Task: estimate the DFT (r2SCAN) result for (HfO2)0.55(TiO2)0.45 glass (remark: a learned potential made the glass).
Answer: zero-frequency dielectric constant 23.2

Q: What does r²SCAN+rVV10 give for 66.7SiO2-24B2O3-4.7Al2O3-4.7P2O5 glass (mol%) (remark: a learned potential made the glass)?
A: The density ρ is 2.132 g/cm3, the elastic modulus is 50.5 GPa, the mean number of nearest neighbours around a cation is 3.66, the average bond distance is 1.548 Å and the energy of formation from the elements is -2.76 eV/atom.